Calculated properties

According to PBE, CoCu in P-6m2 has a N(E) within ~0.2 eV of E_F of 0.994 states/eV per atom, a mean carrier speed at the Fermi energy of 3.202 10⁵ m/s, a degree of spin polarisation around E_F of -66.81 % and a largest single-site spin moment (m_max) of 1.646 μ_B.
At the EAM (force field) level, WMo in Cmmm (uniaxial [001] strain of +1.5%, laterally clamped) shows an E_strained − E_unstrained of 5.296 meV/atom and a uniaxial normal stress (compression negative) of 7.035 GPa.
At the BLYP level, InCuH2O2 in P-4m2 (at 6 GPa) (remark: doubtful) shows a N(E) within ~0.2 eV of E_F of 0.109 states/eV per atom.
At the r2SCAN+D3(BJ) level, Ta2ReMoS8 in Pmm2 shows a V/N of 18.5 Å^3/atom.